* rhombohedral MoWZnN₄ [R3m, no. 160]: r2SCAN ΔHf -0.41 eV atom⁻¹
* β-AlGaO₃: HSE06 (remark: without LO-TO splitting) highest optical phonon frequency at Γ 806 cm^-1
* Pb2FeNbO6 [I4mm]: a switching path (energies and Berry phases in r2SCAN+U) theoretical polarization switching field 5.8 MV/cm
* hexagonal Al₉Cu₆MgTb₂ [P6/mmm, no. 191]: PBEsol theoretical density 5.60 g cm⁻³, D(EF) 0.22 per eV per atom
* tetragonal AlGa₂Hf [P4/mmm, no. 123]: r2SCAN ΔHf -0.38 eV atom⁻¹
* tetragonal Al₄Mn₄Si₃ [I4/mmm, no. 139]: r2SCAN mean atomic volume 12.2 Å^3/atom
* tetragonal GaBeCdCuTe₄ [I4̄, no. 82], temperature: 300: Boltzmann equation in PET-MAD, on a structure that the potential relaxed and DFT didn't MLIP-BTE fraction of phonon thermal conductivity arising from intermode tunneling at 300 K 0.62 %, MLIP-BTE ratio of four-phonon to total scattering for heat-conducting modes at T = 300 K 13.2 %, phonon MFP at 50% of cumulative κL at 300 K from the Boltzmann transport equation with an MLIP 192.3 nm, phonon thermal conductivity along a at 300 K from the BTE with MLIP force constants 7.62 W m⁻¹ K⁻¹, BTE-calculated LTC along the b axis at 300 K using a machine-learning force field (MLFF) 7.62 W m⁻¹ K⁻¹, κL along c at 300 K (MLIP-BTE) 6.76 W m⁻¹ K⁻¹
* orthorhombic ReTi₂Si₆ [C222, no. 21], spin-orbit: if heavy: Ziman's formula (on r2SCAN's electron-phonon coupling, with PBEsol's spin-orbit correction) (1/ρ)(dρ/dT) of the phonon-limited resistivity at 300 K in r2SCAN with any SOC correction 0.416 % per K
* tetragonal Cu₅Y₂Ca₃O₁₀ [P4/mmm, no. 123], wavelength: 633, thickness: 10: r2SCAN, from the optical spectrum intraband plasma frequency 3.66 eV
* PbGa2Al2O7 [C2/c]: HSE06 computed E_gap 4.78 eV
* tetragonal PdSc₄ [I4/mmm, no. 139]: r2SCAN+rVV10 mean atomic volume 22.1 Å^3/atom
* orthorhombic TaTiB₂ [Amm2, no. 38]: r2SCAN computed E_gap 0.00 eV
* cubic PdMgSr₄ [F4̄3m, no. 216], wavelength: 633, thickness: 10: r2SCAN CIE b* 10, chroma C* 10, fraction of incident solar radiation absorbed by a flat surface 37 %, visible light transmission (VLT) at 10 nm film thickness 48 %, hyperbolic window width ΔE 0.00 eV, 633 nm reflectivity contrast between light polarizations 0 points
* orthorhombic ZrCuTlSe₃ [Cmcm, no. 63]: r2SCAN compression modulus 41 GPa
* WC-type MoN [P-6m2]: PBEsol net magnetization 0.00 Bohr magnetons per atom
* orthorhombic ScBiS₃ [Pnma, no. 62], (100) surface: r2SCAN surface formation energy 0.52 J/m²